{"compound": "4H-SiC", "space_group": "P63mc", "system": "vanadium (V, which isn't a vacancy) on Si's site next to interstitial F, 4H polytype, charge +1, spin 1/2, on the quasi-cubic site of Si, about C1 symmetry, nucleus: C with 3 Si at 1.82 to 1.87 Å and 1 V at 1.99 Å, 1.99 Å from the atom with the most spin", "method": "DD-PBE0 on HSE06 geometries", "A_iso(¹³C) [MHz]": -9.91, "¹³C anisotropic hyperfine parameter b (A∥ = a + 2b) [MHz]": 2.90, "spin density integrated over the atom's Voronoi cell [electrons]": 0.008}
{"compound": "cubic diamond (carbon)", "system": "B–Si complex (BC–SiC), charge 0, spin 1/2, about C3v symmetry, nucleus: C with 3 C at 1.53 to 1.55 Å and 1 B at 1.54 Å, 1.54 Å from the atom with the most spin, mean of 3 alike", "method": "HSE06", "A_iso(¹³C) [MHz]": 0.99, "¹³C anisotropic hyperfine parameter b (A∥ = a + 2b) [MHz]": 5.40, "spin density integrated over the atom's Voronoi cell [electrons]": 0.036, "PAW-sphere s spin population of the atom [electrons]": 0.001, "site-projected net spin of p character (PAW sphere) [electrons]": 0.020}
{"compound": "monoclinic gallia", "system": "C–Sn complex (CO–SnGa), charge 0, spin 1/2, on the Ga site with 6 O at a mean 2.00 Å and the O site with 3 Ga at a mean 1.87 Å, about Cs symmetry, nucleus: C with 2 Ga at 1.87 Å and 1 Sn at 2.01 Å, part of the defect and with the most spin", "method": "HSE06", "remark": "this charge is never the stable one", "A_iso(¹³C) [MHz]": 84.5, "¹³C anisotropic hyperfine parameter b (A∥ = a + 2b) [MHz]": 70.7, "spin density integrated over the atom's Voronoi cell [electrons]": 0.819, "PAW-sphere s spin population of the atom [electrons]": 0.026, "site-projected net spin of p character (PAW sphere) [electrons]": 0.401}
{"compound": "monoclinic hafnium dioxide", "space_group": "P21/c", "system": "C–Mg complex (CO–MgHf), charge -1, spin 1/2, on the O site with 3 Hf at a mean 2.08 Å, about C1 symmetry, nucleus: C with 1 O at 1.39 Å, 2 Hf at 2.21 to 2.47 Å and 1 Mg at 2.34 Å, part of the defect and with the most spin", "method": "PBEsol on HSE06 geometries", "remark": "this charge is never the stable one", "A_iso(¹³C) [MHz]": 46.8, "¹³C anisotropic hyperfine parameter b (A∥ = a + 2b) [MHz]": 53.2, "spin density integrated over the atom's Voronoi cell [electrons]": 0.586}
{"compound": "tetragonal rutile stannic oxide", "system": "C atom occupying an O lattice site (CO), charge +3, spin 1/2, about C1 symmetry, nucleus: C with 2 O at 1.37 to 1.38 Å and 1 Sn at 2.18 Å, part of the defect and with the most spin", "method": "PBEsol on HSE06 geometries", "remark": "this charge is never the stable one; a lower, rearranged state exists", "A_iso(¹³C) [MHz]": 72.3, "¹³C anisotropic hyperfine parameter b (A∥ = a + 2b) [MHz]": 41.9, "spin density integrated over the atom's Voronoi cell [electrons]": 0.409}